Crystal & Space group & Case & Method & Computed electronic band gap [eV] & observed \\
\hline
CsAlBiH & P3m1 & - & DFT (PBEsol) & 0.66 & - \\
3R-CuAlO₂ & - & - & HSE06 hybrid DFT & 3.48 & - \\
PbSe₂ & Pnnm & - & WC & 0.36 & - \\
Sr₂MnZnO₂S₂ & P3m1 & - & N12-SX & 2.41 & - \\
BaSrCd2Bi2H2 & P4mm & 1 + 1 superlattice & HSE06 hybrid DFT & 0.74 & - \\
Mg2LiY & P4/mmm & 3 + 3 superlattice & HSE06 hybrid DFT & 0.00 & - \\
hcp Pd & P6₃/mmc & - & N12 & 0.00 & Pd (Fm-3m): band gap = 0 eV (a metal, no gap) \\
ZrSnS2Te2 & Cc & - & HSE06 hybrid DFT & 0.00 & - \\